## CoGa2Mn in I4/mmm, Al on the Ga site, 1-in-16 replacement
PBEsol results
substitution energy: -0.38 eV

## C15 LuRh2, Ni on the Rh site, 1-in-16 replacement
r2SCAN results
substitution energy: 0.38 eV